compound, symmetry, method, density of electronic states g(E) within roughly 0.2 eV on either side of the Fermi level [states/eV per atom], Fermi-surface average of vF [10⁵ m/s]
PtPdAl2, Fm-3m, revTPSS, 0.322, 9.926